Computed values

| Crystal | Case | Method | Remark | Result |
|---|---|---|---|---|
| dangling bond on Si back-bonded to one Ge, one O and one Si near the interface between SiO$_{2}$ and Si$_{0.5}$Ge$_{0.5}$(001) strained to the Si lattice | 0.7 Å into the Si0.5Ge0.5 from interface 2, total charge 0, reaction: Si-H + HF → Si-F + H2 | r2SCAN + harmonic transition-state theory | one path at one site in one model; only H's modes are counted; no tunnelling; not checked against measurements | hydrogen-to-deuterium isotope effect on the forward reaction rate at 125 °C 3.2; hydrogen-to-deuterium isotope effect on the forward reaction rate at 400 °C 2.2 |
| Si dangling bond back-bonded to two Si and one O near the HfO$_{2}$/Si(001) interface | 0.6 Å into the Si from interface 2, the lower (001) face of Si against HfO2, total charge -1, reaction: Si-H → bare Si + H in a nearby bond | r2SCAN + harmonic transition-state theory | one path at one site in one model; a carrier stays in the bands, so the reacting atoms have another charge; only H's modes are counted; no tunnelling; the same calculation in HSE06 missed its lab check | hydrogen-to-deuterium isotope effect on the forward reaction rate at 125 °C 1.8; hydrogen-to-deuterium isotope effect on the forward reaction rate at 400 °C 1.6; k$_{r}$,H/k$_{r}$,D at 125 °C 1.7; k$_{r}$,H/k$_{r}$,D at 400 °C 1.5 |